When ReSSe (P-3m1) is calculated with PBE+D3(BJ), the frequency of the lowest Γ-point optical mode (negative values denote imaginary frequencies) is 24.64 cm⁻¹.
We ran PET-OMAD-S (machine-learned potential) on trigonal CaCd<sub>2</sub>P<sub>2</sub> (P-3m1) and found that its frequency of the lowest Γ-point optical mode (negative values denote imaginary frequencies) is 75.11 cm⁻¹.
We ran LDA on 2H-tungsten disulfide (P6<sub>3</sub>/mmc) ([11-20] axis strained uniaxially by -2.25%) and found that its frequency of the lowest Γ-point optical mode (negative values denote imaginary frequencies) is 28.84 cm⁻¹.
We ran r²SCAN on tetragonal SrP<sub>2</sub> (I4/mmm) and found that its frequency of the lowest Γ-point optical mode (negative values denote imaginary frequencies) is 144.8 cm⁻¹.